Computed values

aluminum nitride (AlN) [P6₃mc], I2 stacking fault on (0001), image separation of 50 Å by TASK on r2SCAN geometries (remark: not checked against measurements) → calculated BGN 0.710 eV, VBM shift relative to the perfect crystal 0.071 eV, conduction-band-edge shift with respect to the defect-free crystal, ΔE_CBM -0.640 eV
boron nitride (BN) [F-43m], antiphase boundary on (110), after lateral rigid-body translation from the ideal structure, 2% in-plane biaxial tensile strain, fault spacing 30 Å by r²SCAN (remark: not checked against measurements) → calculated BGN 1.249 eV, VBM shift relative to the perfect crystal 1.186 eV, conduction-band-edge shift with respect to the defect-free crystal, ΔE_CBM -0.063 eV